Computed values

Q: What does DFT-PBEsol give for HfTiAsP (P6₃mc, hexagonal)?
A: The elastic constant C33 is 248.0 GPa, the elastic constant C44 is 139.7 GPa, the Poisson's ratio (Hill average) is 0.239, the longitudinal speed of sound in a polycrystal is 5.690 km/s, the transverse speed of sound in a polycrystal is 3.333 km/s and the elastic Debye temperature is 427.7 K.